tin (Sn) (space group R-3m) was studied in optB86b-vdW, where its density of states within about 0.2 eV of the Fermi energy equals 0.548 states/eV per atom and its avg. Fermi velocity vF equals 12.30 10⁵ m/s. WRu5Al4 (space group P4/mmm) (at 5 GPa) was studied in HSE06 hybrid DFT, where its density of states within about 0.2 eV of the Fermi energy equals 0.397 states/eV per atom. PbCoMgLi (space group F-43m) was studied in DFT-LDA, where its density of states within about 0.2 eV of the Fermi energy equals 0.742 states/eV per atom and its avg. Fermi velocity vF equals 4.250 10⁵ m/s. Within DFT (PBEsol), orthorhombic strontium molybdate(IV) (shear strain of +2.25% between the [100] and [001] directions) (remark: doubtful) is found to have a density of states within about 0.2 eV of the Fermi energy of 0.395 states/eV per atom. Pd7Fe (space group Fm-3m) (under biaxial strain of +2.25% in the (110) plane) was studied in TM, where its density of states within about 0.2 eV of the Fermi energy equals 1.213 states/eV per atom, its electron spin polarization in an energy window around EF equals -41.53 % and its max. atomic spin moment ms equals 3.381 μB. Within DFT (PBEsol), CoAl (space group P213) (remark: doubtful: the average over energy may be far from the value at the Fermi level itself, and can even change the other way) is found to have a density of states within about 0.2 eV of the Fermi energy of 0.794 states/eV per atom. Within DFT-LDA, Ni4Mo (space group I4/m) is found to have a density of states within about 0.2 eV of the Fermi energy of 1.029 states/eV per atom. Ir3MoTi2Hf2 (space group I-4m2) was studied in r2SCAN meta-GGA (remark: doubtful: the average over energy may be far from the value at the Fermi level itself, and can even change the other way), where its density of states within about 0.2 eV of the Fermi energy equals 0.443 states/eV per atom. NiPd4Co3 (space group Pmm2) (+0.5% [010] uniaxial strain) was studied in r2SCAN meta-GGA, where its density of states within about 0.2 eV of the Fermi energy equals 0.869 states/eV per atom, its electron spin polarization in an energy window around EF equals -71.60 % and its max. atomic spin moment ms equals 2.172 μB. ZrRuOsAl (space group F-43m) was studied in TM, where its density of states within about 0.2 eV of the Fermi energy equals 0.856 states/eV per atom and its avg. Fermi velocity vF equals 3.709 10⁵ m/s. RhAs (space group Pnma) (+1.6% uniaxial strain along [001]) was studied in WC, where its density of states within about 0.2 eV of the Fermi energy equals 0.497 states/eV per atom. ZrNbSe2Te2 (space group P-3m1) (on the lattice of ZrTiSe2Te2) was studied in rev-vdW-DF2, where its density of states within about 0.2 eV of the Fermi energy equals 0.677 states/eV per atom, its G_Hill equals 28.02 GPa, its aggregate Young's modulus Y (VRH) equals 68.06 GPa, its c11 equals 93.76 GPa, its c12 equals 20.15 GPa and its c13 equals 19.41 GPa. Within LAK, In5Ni2Zr (space group I4/mmm) is found to have a density of states within about 0.2 eV of the Fermi energy of 0.360 states/eV per atom. Within TASK, RaN2 (space group C2/c) is found to have a density of states within about 0.2 eV of the Fermi energy of 0.600 states/eV per atom. Zn6CuMn (space group P4/mmm) (under biaxial strain of +3% in the (001) plane) was studied in DFT (PBEsol), where its density of states within about 0.2 eV of the Fermi energy equals 0.329 states/eV per atom, its electron spin polarization in an energy window around EF equals -19.09 %, its max. atomic spin moment ms equals 2.992 μB, its total energy per atom referenced to zero strain equals 5.816 meV per atom and its average in-plane stress (σxx + σyy)/2 (tensile > 0) equals 2.212 GPa. Sc2SiS (space group R-3m) was studied in r2SCAN meta-GGA, where its density of states within about 0.2 eV of the Fermi energy equals 0.256 states/eV per atom and its avg. Fermi velocity vF equals 4.929 10⁵ m/s. Within DFT (PBEsol), Hg3KRb2Sb2 (space group R-3m) is found to have a density of states within about 0.2 eV of the Fermi energy of 0.866 states/eV per atom. Within DFT (PBEsol), MnRh3As4 (space group Pm) is found to have a density of states within about 0.2 eV of the Fermi energy of 0.326 states/eV per atom, an electron spin polarization in an energy window around EF of 1.16 %, a G_Hill of 75.85 GPa, an aggregate Young's modulus Y (VRH) of 199.4 GPa, a max. atomic spin moment ms of 0.933 μB and a ν (Hill average) of 0.315. Li2AuSb (space group F-43m) (+1.5% uniaxial strain along [110], other dimensions held) was studied in DFT-LDA, where its density of states within about 0.2 eV of the Fermi energy equals 0.090 states/eV per atom, its total energy per atom referenced to zero strain equals 1.405 meV per atom and its uniaxial normal stress (compression negative) equals 1.774 GPa. Within LAK, CuPdTa4 (space group P4/mmm) (remark: doubtful) is found to have a density of states within about 0.2 eV of the Fermi energy of 1.046 states/eV per atom. Within MS0, Sn2In3Ag4Sb (space group P3m1) is found to have a density of states within about 0.2 eV of the Fermi energy of 0.371 states/eV per atom. SnIr3Ca2 (space group R-3m) was studied in DFT (PBEsol), where its density of states within about 0.2 eV of the Fermi energy equals 0.847 states/eV per atom. Within r2SCAN meta-GGA, PtCu6 (space group Fmmm) (on the lattice of CoCu6) is found to have a density of states within about 0.2 eV of the Fermi energy of 0.315 states/eV per atom. Mg4SrBa3 (space group P4/mmm) (+3% [001] uniaxial strain) was studied in r2SCAN+D4, where its density of states within about 0.2 eV of the Fermi energy equals 0.846 states/eV per atom. BiTaNa2S6 (space group R-3) was studied in r2SCAN meta-GGA, where its density of states within about 0.2 eV of the Fermi energy equals 0.487 states/eV per atom. NiPtIr2 (space group P4/mmm) was studied in r2SCAN+rVV10, where its density of states within about 0.2 eV of the Fermi energy equals 1.128 states/eV per atom and its avg. Fermi velocity vF equals 3.995 10⁵ m/s. Within DFT (PBEsol), Au2CoSn (space group P4/mmm) is found to have a density of states within about 0.2 eV of the Fermi energy of 1.260 states/eV per atom, an avg. Fermi velocity vF of 2.574 10⁵ m/s, an electron spin polarization in an energy window around EF of -71.20 % and a max. atomic spin moment ms of 1.589 μB. GaRu2LuC (space group Cmcm) was studied in HSE12s, where its density of states within about 0.2 eV of the Fermi energy equals 0.359 states/eV per atom. Within WC, BiCuAg (space group I4/mmm) (fixed AgCuSn cell) is found to have a density of states within about 0.2 eV of the Fermi energy of 0.402 states/eV per atom. Within r2SCAN meta-GGA, Pd5NiGe4 (space group Pm) is found to have a density of states within about 0.2 eV of the Fermi energy of 0.192 states/eV per atom. Ga3Co2 (space group P-3m1) (+2% [0001] uniaxial strain) was studied in vdW-DF-cx, where its density of states within about 0.2 eV of the Fermi energy equals 0.838 states/eV per atom. Within DFT (PBEsol), β-USi2 (space group P6/mmm) is found to have a density of states within about 0.2 eV of the Fermi energy of 1.828 states/eV per atom, an avg. Fermi velocity vF of 1.738 10⁵ m/s, an electron spin polarization in an energy window around EF of 43.44 % and a max. atomic spin moment ms of 1.272 μB.